First-principles data

[DFT (r2SCAN)] a-In–Ga–Zn–O with cation ratio In:Ga:Zn = 2:3:1, H atom (of a hydroxyl; nearest O at 0.989 and 1.81 Å; its O has In at 2.22 Å (which has 6 O), In at 2.23 Å (6 O), In at 2.27 Å (6 O)) at interstitial H (charge -1; as a hydroxyl; nearest metals In at 2.6 Å, In at 2.7 Å, In at 2.7 Å, In at 2.8 Å and In at 2.9 Å) (remark: such values missed their lab check, which had only other elements; a learned potential made the glass; it may ionize in a larger cell; metals trap two of the electrons, and in HSE06 such forms are almost never as stable as charge +1; includes a lasting rearrangement of the glass): ²H quadrupolar coupling constant (C_Q) = 0.220 MHz, asymmetry parameter η of the electric field gradient tensor = 0.04
[LAK on r2SCAN geometries] amorphous In-Ga-Zn oxide (In:Ga:Zn = 1:4:1), H atom (neighbours Zn at 1.70 Å (which has 3 O), Ga at 1.80 Å (3 O); nearest O at 2.45 and 2.62 Å) at an O vacancy holding one H (charge -1; as H on metal; the missing O was bonded to 2 Ga and 1 Zn; nearest metals Ga at 1.3 Å, Ga at 1.7 Å, Zn at 2.1 Å, Ga at 3.0 Å and Ga at 3.5 Å) (remark: such values missed their lab check, which had only other elements; a learned potential made the glass; metals trap two of the electrons, and in HSE06 such forms are almost never as stable as charge +1): ²H quadrupolar coupling constant (C_Q) = 0.050 MHz, asymmetry parameter η of the electric field gradient tensor = 0.57
[HSE06 on r2SCAN geometries] a-In–Ga–Zn–O with cation ratio In:Ga:Zn = 3:1:2, H atom (of a hydroxyl; nearest O at 0.972 and 2.18 Å; its O has Zn at 1.88 Å (which has 4 O), Zn at 1.97 Å (5 O)) at interstitial H (charge +1; as a hydroxyl; nearest metals Zn at 2.3 Å, Zn at 2.5 Å, Zn at 2.8 Å, Ga at 3.1 Å and Zn at 3.1 Å) (remark: such values missed their lab check, which had only other elements; a learned potential made the glass): ²H quadrupolar coupling constant (C_Q) = 0.281 MHz, asymmetry parameter η of the electric field gradient tensor = 0.05
[HSE06 on r2SCAN geometries] amorphous In-Ga-Zn oxide (In:Ga:Zn = 3:1:1), H atom (of a hydroxyl; nearest O at 0.975 and 2.01 Å; its O has In at 2.10 Å (which has 5 O), Zn at 2.24 Å (4 O), In at 2.28 Å (6 O)) at interstitial H (charge -1; as a hydroxyl; nearest metals Ga at 2.5 Å, In at 2.6 Å, In at 2.7 Å, Zn at 2.8 Å and In at 2.8 Å) (remark: such values missed their lab check, which had only other elements; a learned potential made the glass; it may ionize in a larger cell; metals trap two of the electrons, and in HSE06 such forms are almost never as stable as charge +1): ²H quadrupolar coupling constant (C_Q) = 0.263 MHz, asymmetry parameter η of the electric field gradient tensor = 0.02
[LAK on r2SCAN geometries] amorphous In-Ga oxide (In:Ga = 1:2), H atom (of a hydroxyl; nearest O at 0.984 and 1.72 Å; its O has Ga at 1.94 Å (which has 4 O), In at 2.13 Å (6 O)) at interstitial H (charge -1; as a hydroxyl; nearest metals Ga at 2.5 Å, In at 2.6 Å, Ga at 2.8 Å, In at 2.9 Å and Ga at 2.9 Å) (remark: such values missed their lab check, which had only other elements; a learned potential made the glass; metals trap two of the electrons, and in HSE06 such forms are almost never as stable as charge +1; includes a lasting rearrangement of the glass): ²H quadrupolar coupling constant (C_Q) = 0.229 MHz, asymmetry parameter η of the electric field gradient tensor = 0.11
[DFT (r2SCAN)] In-Zn-O in the amorphous phase (In:Zn at. ratio 2:1), H atom (neighbours In at 2.01 Å (which has 3 O), In at 2.04 Å (5 O); nearest O at 2.52 and 2.62 Å) at an O vacancy holding one H (charge -1; as H on metal; the missing O was bonded to 4 In; nearest metals In at 1.7 Å, In at 2.4 Å, In at 2.5 Å, In at 2.5 Å and Zn at 2.8 Å) (remark: such values missed their lab check, which had only other elements; a learned potential made the glass; it may ionize in a larger cell; metals trap two of the electrons, and in HSE06 such forms are almost never as stable as charge +1; includes a lasting rearrangement of the glass): ²H quadrupolar coupling constant (C_Q) = 0.032 MHz, asymmetry parameter η of the electric field gradient tensor = 0.29
[LAK on r2SCAN geometries] In-Zn-O in the amorphous phase (In:Zn at. ratio 1:1), H atom (neighbours In at 1.93 Å (which has 5 O), In at 1.96 Å (5 O); nearest O at 2.72 and 2.72 Å) at an O vacancy holding one H (charge +1; as H on metal; the missing O was bonded to 3 In; nearest metals In at 1.9 Å, In at 2.3 Å, In at 2.6 Å, Zn at 3.3 Å and Zn at 3.3 Å) (remark: such values missed their lab check, which had only other elements; a learned potential made the glass; includes a lasting rearrangement of the glass): ²H quadrupolar coupling constant (C_Q) = 0.062 MHz, asymmetry parameter η of the electric field gradient tensor = 0.06
[HSE06 on r2SCAN geometries] a-In–Ga–Zn–O with cation ratio In:Ga:Zn = 3:2:1, H atom (of a hydroxyl; nearest O at 1.054 and 1.40 Å; its O has Ga at 1.86 Å (which has 5 O), Ga at 2.02 Å (5 O)) at an O vacancy with two H 2.1 and 4.1 Å away (charge +2; as one H on metal and a hydroxyl; the missing O was bonded to 1 In and 2 Ga; the metals nearest to the vacant site are Ga at 2.4 Å, In at 2.5 Å, Ga at 2.6 Å, In at 3.2 Å and In at 3.3 Å) (remark: such values missed their lab check, which had only other elements; a learned potential made the glass): ²H quadrupolar coupling constant (C_Q) = 0.096 MHz, asymmetry parameter η of the electric field gradient tensor = 0.13